C₂N₂Te₃ in Pnma, orthorhombic was studied in r2SCAN+D3(BJ), where its conduction-band effective mass equals 0.64 mₑ.
ScVCr₂O₆ in R3, rhombohedral was studied in LAK (remark: not the ground state; doubtful), where its conduction-band effective mass equals 8.63 mₑ.
Within r²SCAN, Ca₂AsI in P3m1, trigonal (+3.38% [0001]/[11̄00] shear strain) (remark: doubtful) is found to have a conduction-band effective mass of 0.77 mₑ.
Ir₂BiAsS₂ in P2₁, monoclinic was studied in HSE06, where its conduction-band effective mass equals 0.64 mₑ.